Simulation summary

With DFT-r2SCAN, we obtain for GaAlPt₂Rh (space group Cmmm) (superlattice with 2/2 periodicity) an average nearest-neighbor distance around Ga (CN = 13) of 2.737 Å.